Q: What does PET-OMAD-S (machine-learned potential) give for the (010) surface of SiGeO4 in Cmmm (9.3 Å film)?
A: The surface energy σ is 1.19 J/m2.

Task: estimate the rev-vdW-DF2 result for a nanosheet of ordered SnSe₀.₅Te₀.₅ in C2/m, no. 12 (2 layers thick).
Answer: electron affinity 3.77 eV

Q: What does GGA-PBE give for RuTeSe in Pmn2₁, no. 31?
A: The calculated direct band gap is 1.146 eV.

Q: What does MACE-MPA-0 (machine-learned potential) give for Sn₃MgO₄ in P1̄, no. 2?
A: The compression modulus is 32 GPa.